First-principles data

Crystal, Space group, Method, Result
C₁₂H₁₇PS₃, #4, HSE06, computed band gap 4.1 eV
PtAg2Au9, P4/mmm, r2SCAN, reflectance (450 nm) 50 %; reflectance (550 nm) 59 %; reflectance (633 nm) 70 %; reflectance (650 nm) 72 %
CuTaGe₂, #129, r2SCAN, reflectance (450 nm) 53 %; reflectance (550 nm) 54 %; reflectance (633 nm) 56 %; reflectance (650 nm) 57 %
C₂₀H₁₈I₄N₄O₂, #2, r²SCAN+rVV10, shear modulus 8.2 GPa; Young's modulus 21.2 GPa; Poisson ratio 0.30; density 2.29 g/cm³; hydrostatic bulk modulus 10.3 GPa; universal anisotropy index 13